DFT results

OsIrGeP₃ (space group Pm); HSE; computed bandgap: 0.41 eV
SnO₂ (space group C2/m); HSE; computed bandgap: 2.92 eV; vs experimental value: SnO2 (rutile, P42/mnm): band gap 3.6 eV (single crystal)